At the DFT-r2SCAN level, ZnBaTe₂O₇ in Ama2, orthorhombic shows an rms vibrational amplitude of Te in the a direction at 298 K of 0.068 angstrom, a root-mean-square displacement of tellurium atoms along b at 298 K of 0.074 angstrom, a root mean square atomic displacement (Te, ∥ c, 298 K) of 0.068 angstrom, an rms vibrational amplitude of O in the a direction at 298 K of 0.093 angstrom, a root-mean-square displacement of oxygen atoms along b at 298 K of 0.103 angstrom and a root mean square atomic displacement (O, ∥ c, 298 K) of 0.084 angstrom.
According to DFT-r2SCAN, LiPdGaF6 in P-31c has a root mean square atomic displacement (Li, ∥ c, 298 K) of 0.140 angstrom, a square root of the mean-square displacement (MSD) of Li along an axis normal to c at 298 K of 0.107 angstrom, a root mean square atomic displacement (Pd, ∥ c, 298 K) of 0.073 angstrom, a square root of the mean-square displacement (MSD) of Pd along an axis normal to c at 298 K of 0.077 angstrom, a root mean square atomic displacement (Ga, ∥ c, 298 K) of 0.082 angstrom and a square root of the mean-square displacement (MSD) of Ga along an axis normal to c at 298 K of 0.075 angstrom.
According to DFT-r2SCAN, rutile-type PdF₂ has a root mean square atomic displacement (Pd, ∥ c, 298 K) of 0.079 angstrom, a square root of the mean-square displacement (MSD) of Pd along an axis normal to c at 298 K of 0.086 angstrom, a root mean square atomic displacement (F, ∥ c, 298 K) of 0.102 angstrom and a square root of the mean-square displacement (MSD) of F along an axis normal to c at 298 K of 0.131 angstrom.
At the DFT-r2SCAN level, CaSr₄O₅ in I4/m, tetragonal shows a root mean square atomic displacement (Sr, ∥ c, 298 K) of 0.074 angstrom, a square root of the mean-square displacement (MSD) of Sr along an axis normal to c at 298 K of 0.076 angstrom, a root mean square atomic displacement (Ca, ∥ c, 298 K) of 0.092 angstrom, a square root of the mean-square displacement (MSD) of Ca along an axis normal to c at 298 K of 0.078 angstrom, a root mean square atomic displacement (O, ∥ c, 298 K) of 0.091 angstrom and a square root of the mean-square displacement (MSD) of O along an axis normal to c at 298 K of 0.087 angstrom.